monoclinic Zn3Ga6Ge2SiAs3P9 (No. 8), carriers: holes, level: amset, length: 16, thickness: 5, oxide: 1, gates: 2, supply: 0.7, off: -8
functional: DEVSIM, from AMSET on r²SCAN's bands
pFET on-current I_on: 990 μA/μm